Simulation summary

Formula; Symmetry; Case; Functional; Remark; Result
MnNbO3; R3c; -; PBE+U; -; net spin moment 0.80 μ_B/atom
MoSTe3W; P3m1; uniaxially strained by +1.2% along [1-100]; GW (G0W0@PBE); doubtful: the step to a band edge, which was taken from another method's bands, may not hold here; computed electronic band gap 0.52 eV